First-principles data

Calculations on Au on the Pd site in Pd2B (Pnnm) (substituted fraction x = 1/16) with GGA-PBEsol yield a DOS near E_F (about ±0.4 eV) of 0.260 states/eV per atom.
With r²SCAN, we obtain for the Rh2Co3Ni(11-20) surface (P3m1) (t_film = 3.9 Å) a vacuum work function of 4.51 eV.
With GGA-PBEsol, we obtain for the In3Se4(110) surface (C2/m) (t_film = 3.8 Å) (remark: doubtful: a missing or small moment may come from starting with too little spin, or none) a DOS near E_F (about ±0.2 eV) of 0.794 states/eV per atom.
Calculations on the Y3Se2S2(001) surface (C2/m) (t_film = 13.6 Å) with r²SCAN yield a surface energy per unit area of 0.52 J m-2.